DFT results

formula, space group, functional, ΔEf [eV atom⁻¹]
V8Ga2P, C2/m, r²SCAN, -0.34